Simulation summary

Sr2Rh3IrGe4 (P-4m2) by r2SCAN meta-GGA → absolute value of eQV_zz/h at the iridium nucleus 74.4 MHz, max. NQR freq. (Ir) 37.2 MHz